a Si vacancy near the interface of HfO2 on Si(001), 8.5 Å into the Si from interface 2, the lower (001) face of Si against HfO2, at a site bonded to 4 Si by HSE (remark: one site in one model; a nearby site is lower; a lower state of another sort isn't counted; this method missed its lab check) -> vertical trap level E_T − E_V(Si) for charge +1 → 0 0.42 eV, energy gained by relaxing the defect in charge state 0 from the geometry of charge state +1 0.30 eV, ΔQ between the relaxed geometries of charge states +1 and 0 6.5 amu^½ Å